With r2SCAN on r2SCAN+rVV10 geometries, we obtain for Ca in place of Al at the 180° domain wall on (21-30) in wurtzite AlN (an IDB* with a kink every 2½ cells, whose step moves those kinks, charge -1, one defect per 82 Å² of wall) (remark: not checked against measurements; uncorrected for its images' field, which can attract the wall) an easier-direction activation barrier for a domain-wall step across the defect of 0.821 eV, a barrier to the wall stepping through the defect in the less favorable direction of 0.856 eV, an overall migration barrier of the domain wall past the defect in the easier direction of 1.300 eV and an overall DW propagation barrier across the defect site (harder direction) of 1.338 eV. With PBEsol on r2SCAN+rVV10 geometries, we obtain for Zr dopant on the Hf site at the 180° (010) domain wall in orthorhombic Pca2_1 Hf₀.₅Zr₀.₅O₂ (wall propagation with O ions staying in their original cation tetrahedra, tetragonal pattern conserved, in-register polar layers, layer-by-layer cation alternation along the c axis, defect in charge state 0 at (0, 0, 0) of the nonpolar parent phase's cell, 1 defect per 53 Å² of domain wall) (remark: not checked against measurements) an easier-direction activation barrier for a domain-wall step across the defect of 0.092 eV, a barrier to the wall stepping through the defect in the less favorable direction of 0.117 eV, an overall migration barrier of the domain wall past the defect in the easier direction of 0.146 eV, an overall DW propagation barrier across the defect site (harder direction) of 0.150 eV and a DW migration barrier, defect-free, same wall area of 0.127 eV.